{"formula": "Cu2HgSiSTe2Se", "sg": "Cm", "case": "+1.2% shear strain between [001] and [010]", "xc": "SOGGA", "lowest ω_opt(Γ) (< 0 if imaginary) [cm-1]": 20.47}
{"formula": "Mn2FeGa", "sg": "F-43m", "case": "-3% biaxial strain in the (001) plane", "xc": "HSE12", "mean density of states in a window of roughly ±0.2 eV centred on E_F [states/eV per atom]": 0.297, "spin polarisation near the Fermi level [%]": -35.39, "maximum atom-resolved spin moment [μ_B]": 4.424}